Calculated properties

With LDA, we obtain for In4N3As (Amm2) (-1% biaxial strain in the (010) plane) a density of states within about 0.2 eV of the Fermi level of 0.116 states/eV per atom, an energy relative to the unstrained cell of 1.855 meV/atom and a mean in-plane stress, positive in tension of -1.665 GPa. With GGA-PBEsol, we obtain for GaBi (P63/mmc) a density of states within about 0.2 eV of the Fermi level of 0.527 states/eV per atom and an energy relative to the CsCl type structure of 10.85 meV/atom. With r²SCAN, we obtain for MgZn (R-3m) (at 5 GPa) a density of states within about 0.2 eV of the Fermi level of 0.332 states/eV per atom, a mean Fermi velocity of 12.44 10⁵ m/s and an enthalpy relative to the CsCl type structure of 121.9 meV/atom. Calculations on Ba (Fm-3m) with revTPSS yield a density of states within about 0.2 eV of the Fermi level of 1.702 states/eV per atom, a mean Fermi velocity of 2.465 10⁵ m/s, a Drude plasma energy (mean over directions) of 2.568 eV and a resistivity times mean free path, ρλ (mean over directions) of 23.78 10⁻¹⁶ Ω m².